Simulation summary

According to HSE06 ΔSCF on r2SCAN+rVV10 geometries, an O atom (bonded to C, and to Hf of the surface) of intact adsorbed CoCp(CO)2 on pristine (001) facet of m-HfO2 (surface coverage 0.95 nm⁻²) (remark: its lab check passed, but had no case like this; the surface is metastable, as it has a lower form; a bond of the surface opens; less sure, as electrons probably drifted into a level that the hole pulls down) has a BE(O 1s) relative to E_vac of the surface prior to adsorption (single-line experimental calibration) of 537.08 eV and an O 1s core-level shift with respect to the substrate line of 1.03 eV. At the PBEsol ΔSCF on r2SCAN+rVV10 geometries level, a surface O atom (bonded to 2 Zn, and to Al of the adsorbate; 0.2 Å above the adsorbate-free surface's top heavy atom) beside the adsorbed product of the step O-H* + AlMe2(OiPr) → O-AlMe(OiPr)* + CH4 on hydroxylated wurtzite ZnO(0001) (5.6 bridging OH/nm²) (surface coverage 0.92 nm⁻²) (remark: its lab check passed, but had no case like this; the slab has an unscreened polarization field; the slab's own field lowers the top's lines by roughly 0.2 eV against the substrate's; the product may have lower forms) shows a BE(O 1s) relative to E_vac of the surface prior to adsorption (single-line experimental calibration) of 532.62 eV and an O 1s core-level shift with respect to the substrate line of -0.90 eV. According to HSE06 ΔSCF on r2SCAN+rVV10 geometries, a surface O atom (bonded to 2 H and Ga; donating an H bond to Br; 0.2 Å below the adsorbate-free surface's top heavy atom) beside reacted HBr (split into Br (on Ga) and H (on O)) on hydroxylated β-Ga2O3(010), with 5.8 terminal OH and 5.8 bridging OH per nm² (coverage 0.73 per nm²) (remark: its lab check passed, but had no case like this; other products may be lower) has a BE(O 1s) relative to E_vac of the surface prior to adsorption (single-line experimental calibration) of 539.40 eV and an O 1s core-level shift with respect to the substrate line of 3.64 eV. According to r2SCAN ΔSCF on r2SCAN+rVV10 geometries, an O atom (bonded to C and Si, and to Zr of the surface; accepting an H bond from O) of intact adsorbed SiMe3(OEt) on hydroxylated monoclinic ZrO2(-111), with 4.5 bridging OH per nm² (coverage 0.75 per nm²) (remark: its lab check passed, but had no case like this; a bond of the surface opens) has a BE(O 1s) relative to E_vac of the surface prior to adsorption (single-line experimental calibration) of 537.68 eV, an O 1s core-level shift with respect to the substrate line of 3.02 eV, an initial-state component of the O 1s binding energy shift with respect to the substrate line of 1.92 eV and a final-state relaxation term in BE(O 1s) − BE(substrate O 1s) of 1.10 eV. At the HSE06 ΔSCF on r2SCAN+rVV10 geometries level, a surface O atom (bonded to H and Al, and to Mo of the adsorbate; 0.5 Å below the adsorbate-free surface's top heavy atom) beside intact adsorbed MoCl5 on amorphous Al2O3 surface with OH at an areal density of 7.2 nm⁻² (surface coverage 0.90 nm⁻²) (remark: its lab check passed, but had no case like this; one small patch, and a learned potential made the glass; the surface is metastable, as it has a lower form) shows a BE(O 1s) relative to E_vac of the surface prior to adsorption (single-line experimental calibration) of 537.40 eV and an O 1s core-level shift with respect to the substrate line of 1.41 eV. According to PBEsol ΔSCF on r2SCAN+rVV10 geometries, an O atom (in C5H5O3Ru; bonded to 2 O) of the adsorbed product of the step O-Ru(C5H5)* + O3 → O-Ru(C5H5O3)* (earlier: RuCp2 binds at O-H and loses Cp as CpH) on α-cristobalite SiO2(101) with 4.9 single silanols per nm² (coverage 0.61 per nm²) (remark: its lab check passed, but had no case like this; the product may have lower forms; less sure, as electrons probably drifted into a level that the hole pulls down) has a BE(O 1s) relative to E_vac of the surface prior to adsorption (single-line experimental calibration) of 540.24 eV and an O 1s core-level shift with respect to the substrate line of 2.29 eV. At the PBEsol ΔSCF on r2SCAN+rVV10 geometries level, an O atom (in C12H21O2Ti; bonded to C and Ti; accepting an H bond from O; one of 2 alike) of the adsorbed product of the step O-H* + Ti(C5Me5)(OMe)3 → O-Ti(C5Me5)(OMe)2* + MeOH on hydroxylated anatase TiO2(001) at a terminal OH coverage of 4.7 nm⁻² (surface coverage 0.78 nm⁻²) (remark: its lab check passed, but had no case like this; the real surface's full reconstruction is left out; the product may have lower forms) shows a BE(O 1s) relative to E_vac of the surface prior to adsorption (single-line experimental calibration) of 536.51 eV and an O 1s core-level shift with respect to the substrate line of 0.83 eV.